Ta3Tc (P4/mmm), (110) surface
functional: r2SCAN
work function: 4.65 eV

BaAu₂In₂ (Pnma), (012) slab
functional: r2SCAN
work function: 3.18 eV

Sc4S (R-3m), (01-15) surface
functional: r2SCAN+rVV10
work function: 3.69 eV

Zr₇Pd₃ (P4/mmm), (001) slab
functional: r2SCAN
work function: 4.27 eV

CaPtZn (Pnma), (112) slab
functional: r2SCAN
work function: 3.48 eV

Mg₂RhGe₂ (C2/m), (201̄) slab
functional: r2SCAN
work function: 3.62 eV

YNiCu (Pmma), (001) surface, no spin
functional: r2SCAN
work function: 4.19 eV

TiFe5 (F-43m), (100) surface
functional: r2SCAN
work function: 4.35 eV